C16H8S4Se4 in P-1 was studied in r2SCAN+rVV10, where its elastic constant (C44) equals 5.8 GPa, its elastic constant (C55) equals 10.0 GPa, its elastic constant (C66) equals 6.5 GPa, its elastic constant (C14) equals -0.6 GPa, its elastic constant (C15) equals -3.2 GPa and its elastic constant (C16) equals 2.4 GPa.